{"formula": "Ru4ZrTi3", "sg": "Pmmm", "case": "at the lattice parameters of Ti3NbRu4", "xc": "DFT (r2SCAN)", "electron-phonon coupling constant λ": 0.150, "electrons' mean free path at 300 K [nm]": 32.29}
{"formula": "Co3NiSi8", "sg": "Pm-3m", "xc": "DFT-PBEsol", "electron-phonon coupling constant λ": 0.282, "electrons' mean free path at 300 K [nm]": 15.37}
{"formula": "InNb6Ti", "sg": "Pm-3", "xc": "DFT-PBEsol", "remark": "doubtful", "electron-phonon coupling constant λ": 0.888, "electrons' mean free path at 300 K [nm]": 1.434}
{"formula": "WVCN", "sg": "P3m1", "case": "uniaxial ε_[11-20] = +1.6%, ε⊥ = 0", "xc": "DFT (r2SCAN)", "remark": "doubtful", "electron-phonon coupling constant λ": 0.104, "electrons' mean free path at 300 K [nm]": 16.84}
{"formula": "MgScB4", "sg": "Pmma", "case": "2 + 2 superlattice", "xc": "DFT (r2SCAN)", "electron-phonon coupling constant λ": 0.245, "electrons' mean free path at 300 K [nm]": 19.75}
{"formula": "MoW3", "sg": "Cmmm", "xc": "DFT (r2SCAN)", "electron-phonon coupling constant λ": 0.294, "electrons' mean free path at 300 K [nm]": 15.89}
{"formula": "Au7Pd", "sg": "Fm-3m", "xc": "DFT (r2SCAN)", "electron-phonon coupling constant λ": 0.150, "electrons' mean free path at 300 K [nm]": 35.43}
{"formula": "Zr4N3O", "sg": "Cmmm", "xc": "DFT (r2SCAN)", "electron-phonon coupling constant λ": 0.889, "electrons' mean free path at 300 K [nm]": 3.634}
{"formula": "In5Sn", "sg": "C2/m", "xc": "DFT-PBEsol", "electron-phonon coupling constant λ": 1.211, "electrons' mean free path at 300 K [nm]": 5.981}
{"formula": "NiPtSi2", "sg": "Pmc2_1", "case": "at the lattice parameters of CoNiSi2", "xc": "DFT-PBEsol", "electron-phonon coupling constant λ": 0.340, "electrons' mean free path at 300 K [nm]": 8.900}
{"formula": "L21 InAu2Lu", "xc": "DFT-PBEsol", "electron-phonon coupling constant λ": 0.612, "electrons' mean free path at 300 K [nm]": 6.820}
{"formula": "ZrNb2C3", "sg": "Immm", "xc": "DFT-PBEsol", "electron-phonon coupling constant λ": 0.628, "electrons' mean free path at 300 K [nm]": 5.132}